First-principles data

Q: What does PBE0-D3(BJ)//ωB97X-D3(BJ) give for the gas-phase ion-pair formation e⁻ + NbCl4(NEtMe) → NbCl3(NEtMe)⁺ + Cl⁻ + e⁻ (remark: not checked against measurements)?
A: The thermochemical threshold energy at 0 K is 6.42 eV.

Task: estimate the PBE0-D3(BJ)//ωB97X-D3(BJ) result for H atom elimination from SbH2(NiPr2) upon gas-phase electron capture to leave the SbH(NiPr2)⁻ anion (remark: not checked against measurements).
Answer: thermochemical threshold energy at 0 K 1.44 eV

Q: What does ωB97M-V//ωB97X-D3(BJ) give for the gas-phase dissociative electron attachment e⁻ + Hf(NMe2)3(NSi2H6) → Hf(NMe2)3 + NSi2H6⁻ (remark: not checked against measurements)?
A: The thermochemical threshold energy at 0 K is 2.23 eV.

Task: estimate the r²SCAN-D4//ωB97X-D3(BJ) result for the gas-phase dissociative ionization e⁻ + CoCp(PF3) → Co(PF3) + Cp⁺ + 2 e⁻ (remark: not checked against measurements).
Answer: thermochemical threshold energy at 0 K 12.27 eV